Computed values

r2SCAN predicts that NiSiP (space group P213) has a volume of 14.0 Å³ per atom.

r2SCAN gives GaAl4 (space group P-3m1) a volume of 16.3 Å³ per atom.

r2SCAN predicts that hexagonal intermetallic LiIr2Sn3 (space group P63/mmc, #194) has a volume of 18.1 Å³ per atom.

PBEsol gives LaCdZn2P3 (space group P63mc) a volume of 21.1 Å³ per atom.

r²SCANh gives ZnAlON (space group I41md) a volume of 9.1 Å³ per atom.

r2SCAN gives La2Tc3Ni (space group R-3m) a volume of 18.9 Å³ per atom.

r2SCAN predicts that tetragonal sodium barium niobium oxide NaBa2Nb4O12 (space group P4/mmm, #123) has a volume of 13.6 Å³ per atom.

r2SCAN predicts that monoclinic scandium tungsten boride ScWB4 (space group P2/m, #10) has a volume of 9.9 Å³ per atom.